At the r2SCAN level, neutral Ba(i) in barium disilicide [P6/mmm] (36-atom supercell) shows a maximum host-atom displacement of 0.618 Å.
At the r2SCAN level, a neutral Ge interstitial in AuCu2GeTe4 [I-42m] (32-atom cell) shows a maximum host-atom displacement of 0.260 Å.
At the r2SCAN+D3(BJ) level, neutral Hf(i) in Hf2InCuO6 [R3] (70-atom supercell) shows a maximum host-atom displacement of 2.011 Å.
At the r2SCAN level, neutral B(i) in Pd9TaY2 [P4/mmm] (24-atom supercell) shows a maximum host-atom displacement of 0.083 Å.